Calculated properties

Compound	Symmetry	Theory	Result
HfNiRhIn	F-43m	r2SCAN	Ni-projected spin moment magnitude from a calculation with spin-orbit coupling 0.27 μB
EuSbO2Br	Cmcm	r2SCAN	Eu-projected spin moment magnitude from a calculation with spin-orbit coupling 6.73 μB; total spin moment M_spin with spin–orbit coupling (SOC) 6.98 μB per formula unit